First-principles data

Within r2SCAN meta-GGA, Ag4 Au3 Sn2 [C2/m] is found to have a mean interband ε2 from 800 to 2500 nm of 62.
Within r2SCAN meta-GGA, Nb1 Si1 [P2_12_12_1] is found to have a mean interband ε2 from 800 to 2500 nm of 41.
Within r2SCAN meta-GGA, Ge3 Si3 Ti10 [P-62m] is found to have a mean interband ε2 from 800 to 2500 nm of 33.
Ga5 Ge1 Sr2 [Cmcm] was studied in r2SCAN meta-GGA, where its mean interband ε2 from 800 to 2500 nm equals 31.
Ti4CuAlC2 [P-6m2] was studied in r2SCAN meta-GGA, where its mean interband ε2 from 800 to 2500 nm equals 31.
Hf2AlGe4 [P-4m2] was studied in r2SCAN meta-GGA, where its mean interband ε2 from 800 to 2500 nm equals 36.
Within r2SCAN+rVV10, Bi2 La4 N2 Se1 [C2/m] is found to have a mean interband ε2 from 800 to 2500 nm of 3.1.
Ge1 Sn1 Te2 Zr2 [P-4m2] was studied in r2SCAN meta-GGA, where its mean interband ε2 from 800 to 2500 nm equals 12.
B2 Ce3 N3 Ni2 [I4/mmm] was studied in r2SCAN meta-GGA, where its mean interband ε2 from 800 to 2500 nm equals 25.
Within r2SCAN meta-GGA, YIrGa4 [Pmma] is found to have a mean interband ε2 from 800 to 2500 nm of 24.
Sc1 Zn4 Zr3 [P4/mmm] was studied in r2SCAN meta-GGA, where its mean interband ε2 from 800 to 2500 nm equals 28.
Rh4 Sb3 Si1 [Pm] was studied in r2SCAN meta-GGA, where its mean interband ε2 from 800 to 2500 nm equals 16.
Within r2SCAN meta-GGA, Co2PdPtSi2 [P4mm] is found to have a mean interband ε2 from 800 to 2500 nm of 16.
Within r2SCAN+rVV10, Bi4 Mg2 Sr3 [C2/m] is found to have a mean interband ε2 from 800 to 2500 nm of 12.
Within r2SCAN meta-GGA, Fe2 Ge3 [R-3c] is found to have a mean interband ε2 from 800 to 2500 nm of 19.
As2 Cu1 Sn1 [Pmn2_1] was studied in r2SCAN meta-GGA, where its mean interband ε2 from 800 to 2500 nm equals 16.
Within r2SCAN meta-GGA, Ge1 Rh2 Y2 [C2/c] is found to have a mean interband ε2 from 800 to 2500 nm of 35.
Within r2SCAN meta-GGA, B2 Ca1 Ir2 [Fddd] is found to have a mean interband ε2 from 800 to 2500 nm of 22.
Within r2SCAN meta-GGA, Cr1 Mn2 Nb3 [P4/mmm] is found to have a mean interband ε2 from 800 to 2500 nm of 28.
YZn2Ga [Amm2] was studied in r2SCAN meta-GGA, where its mean interband ε2 from 800 to 2500 nm equals 34.
Within r2SCAN meta-GGA, Bi1 C1 Sc4 Sn1 [Cmcm] is found to have a mean interband ε2 from 800 to 2500 nm of 17.
Within r2SCAN meta-GGA, As4 Ni3 Pd1 Y2 [P-4m2] is found to have a mean interband ε2 from 800 to 2500 nm of 34.
HfGa2 [Imma] was studied in r2SCAN meta-GGA, where its mean interband ε2 from 800 to 2500 nm equals 40.
Ag4 Au1 Ga1 [Amm2] was studied in r2SCAN meta-GGA, where its mean interband ε2 from 800 to 2500 nm equals 61.
Co3 La2 Sn1 [R-3m] was studied in r2SCAN meta-GGA, where its mean interband ε2 from 800 to 2500 nm equals 36.
Ir2 Zn1 Zr1 [P4/mmm] was studied in r2SCAN meta-GGA, where its mean interband ε2 from 800 to 2500 nm equals 23.
Sc5Ni4Ga [P4/mmm] was studied in r2SCAN meta-GGA, where its mean interband ε2 from 800 to 2500 nm equals 21.
Ca2Ir4ZnSi3 [P-4m2] was studied in r2SCAN meta-GGA, where its mean interband ε2 from 800 to 2500 nm equals 38.
Ag1 Al2 Ga6 [P-6m2] was studied in r2SCAN meta-GGA, where its mean interband ε2 from 800 to 2500 nm equals 98.
Within r2SCAN meta-GGA, Ca1 P2 Ru2 [I4/mmm] is found to have a mean interband ε2 from 800 to 2500 nm of 14.
Within r2SCAN meta-GGA, Pd2Au2Zn3 [C2/m] is found to have a mean interband ε2 from 800 to 2500 nm of 30.
Hf3 Ni12 Ta1 [P4/mmm] was studied in r2SCAN meta-GGA, where its mean interband ε2 from 800 to 2500 nm equals 18.